crystal & symmetry & case & functional & remark & result \\
\hline
(2×1)-reconstructed Ge(100) carrying one Br on every dimer atom & - & etch step (*Ge)GeBr3 + F(g) → *Ge• + GeBr3F(g) (F• breaking the last Ge-Ge back bond; once the site has reacted with 2 Br2), surface unit cell of 1.28 nm² & RPBE//r2SCAN+rVV10 & not checked against measurements; includes the strain of a crowded layer; other bonds change too & energy of the separated products relative to the separated reactants -7.20 eV; energy of the adsorbed product state with respect to the separated reactants -6.93 eV; desorption energy of the gaseous reaction product -0.27 eV \\
surface reaction CH2CH* → C2H2* + H* over ZrSi2(021), Si-terminated, axes c < a < b & - & - & optB88-vdW//rev-vdW-DF2 & not checked against measurements & ΔE of reaction with adsorbates at infinite separation 0.11 eV \\
excess Sn atom in non-crystalline HfO2 & - & net charge 0, mean of per-cell minimum-energy sites & HSE06 on r2SCAN geometries & not checked against measurements; a learned potential made the glass; the glass settled further in some cells & insertion energy relative to an isolated Sn atom -0.32 eV \\
freestanding ZrO2 membrane with (111) faces and 6 cation layers, derived from the polar oIII polymorph (Pca2_1) & - & polar axis c, with 1 × (OH⁻ added on the positive face and H⁺ added on the negative face), doped with 1 Ge for Zr per 46 Å² cell, dopants in the outermost cation layer at the polarization's negative face & r2SCAN on r2SCAN+rVV10 geometries & not checked against measurements; includes a lasting rearrangement of the host; sensitive to the arrangement of H & doping-induced change in the vacuum level difference (positive polar surface minus negative polar surface) -0.22 eV \\
single Sb impurity in hydrogenated a-SiC with 42% H & - & mean of per-cell minimum-energy sites & DFT-r2SCAN & not checked against measurements; the glass is a bond-switching model & (+/0) donor level above the valence band 0.67 eV; acceptor ionization energy (0/-) 1.92 eV \\
BN & No. 216 & substitutional vanadium impurity at the B site, N↑ − N↓ equivalent to 2 μB at q = 0 and 3 μB at q = -1 & DFT-HSE06 & such energies were too low in their lab check & vertical defect-to-conduction-band transition energy, initial charge -1 0.83 eV; classical (Franck-Condon) emission energy for radiative hole capture at charge -1 4.96 eV \\
heavily doped InSb (F-43m) with 1.56% substitution of Sb by Se ([Se] = 2.3×10²⁰ cm⁻³) & - & non-SOC calculation, ordered array of charge-neutral dopants, undoped r2SCAN+rVV10 cell parameters & TASK on r2SCAN geometries & not checked against measurements & Fermi energy referenced to the CBM (RBA, dopant-free host, same electron density) 0.899 eV; Fermi-level density of states N(E_F) for the same number of electrons in rigid host bands 1.9e+21 per eV per cm³ \\
monoclinic ZrO2 & - & Mg_Zr-Ta_Zr pair, charge -2, spin 1/2, about C1 symmetry, nucleus: Zr with 7 O at 2.06 to 2.28 Å, 3.45 Å from the atom with the most spin & DFT-HSE06 & hardly checked against measurements for such a metal; the isotropic part is numerically unsure by about 3 MHz; the isotropic part lacks core polarization & a_iso(⁹¹Zr) -11.5 MHz \\
θ-Al2O3 & C2/m & Hf on Al's site next to Mg on Al's site, charge -1, spin 1/2, on the Al site with 6 O at a mean 1.93 Å and the Al site with 6 O at a mean 1.93 Å, about C1 symmetry, nucleus: Al with 6 O at 1.82 to 1.94 Å, 3.04 Å from the atom with the most spin & DD-PBE0 on HSE06 geometries & the isotropic part lacks core polarization & ²⁷Al Fermi contact coupling A_iso 64.0 MHz; axial part b of the aluminum-27 hyperfine interaction (A∥ = A_iso + 2b) 1.71 MHz \\
Mg/W co-doped zinc-blende GaN (25% Mg and 8.33% W, as fractions of cation sites) & - & σ = 0, single SQS configuration, Ga32Mg12W4N48 & DFT (LDA) & not checked against measurements & ΔE relative to wurtzite -24.8 meV per formula unit \\
amorphous Hf2Si2O5N2 network & - & reaction Si-O + H2 → Si-H + H-O of one molecule with one Si-O bond, at one Si–O bond, 1.61 Å long, picked to give a low transition state, the attacked Si bound to 3 O and 1 N and the leaving O bound to 1 Si and 1 Hf at 97° to the bond & rev-vdW-DF2 on r2SCAN+rVV10 geometries & barely checked against measurements; a learned potential made the glass; other bonds change too; probably about 0.2 eV too low, to judge by coupled cluster on molecules; the search is unsure in glasses with a metal; includes the molecule's move from another atom, where it may react more easily; the attacked bond doesn't fully break; a higher saddle may lie on the way & ΔE‡ relative to the molecule's lowest minimum beside the bond 0.65 eV \\
wurtzite AlN & No. 186 & Sc_Al-V_Al pair, charge -2, spin 1/2, about C1 symmetry, nucleus: Al with 4 N at 1.88 to 1.90 Å, 4.6 Å from the atom with the most spin & DFT-HSE06 & the isotropic part lacks core polarization & smallest-magnitude principal value of the ²⁷Al hyperfine tensor 4.26 MHz; principal ²⁷Al hyperfine coupling of second-largest magnitude 4.30 MHz; aluminum-27 A-tensor principal value with the largest magnitude 7.46 MHz \\
hexagonal La2O3 & No. 164 & Ge_La, N↑ − N↓ equivalent to 0 μB at q = +1 and 1 μB at q = 0 & DFT-r2SCAN & one charge is never the lowest (negative U); the host also self-traps holes; such values missed their lab check & spectral width of the emission at T = 0 K (h⁺ capture, initial q = 0) 0.57 eV \\
silicon (amorphous, hydrogenated, 10 at.% H, cell formula H12Si108) & - & reaction Si-Si + CH3OH → Si-OCH3 + H-Si of one molecule with one Si-Si bond, at one 2.45 Å bond picked for a low transition state, with the attacked Si bonded to 1 H and 3 Si, and the leaving Si to 4 Si at angles of 109°, 119° and 122° to the bond & transition-state theory on r2SCAN+rVV10 & not checked against measurements; a learned potential made the glass; some cells of the glass have a lower form; no tunnelling or back reaction & log10 per-bond rate (s⁻¹, equilibrated with 1 bar of gas, 400 °C) -0.8; log10 per-bond rate (s⁻¹, equilibrated with 1 bar of gas, 900 °C) 1.3 \\
4H-SiC & P63mc & Mg on Si's site next to interstitial C, on the quasi-cubic site of Si, net spin 1 μB at charge +1 and 0 μB at charge 0, in a metastable form at charge +1 & DFT-r2SCAN & one charge would lose its carrier to a band; such values missed their lab check & spectral width of the emission at T = 0 K (e⁻ capture, initial q = +1) 0.34 eV \\
monoclinic HfO2 & P21/c & Mg on Hf's site next to Ti on Hf's site, net spin 0 μB at charge -2 and 1 μB at charge -3 & DD-r2SCAN & the pair isn't bound at some charges; such values missed their lab check & vertical emission energy for radiative electron capture at charge state -2 0.77 eV; vertical defect-to-conduction-band transition energy, initial charge -3 2.98 eV \\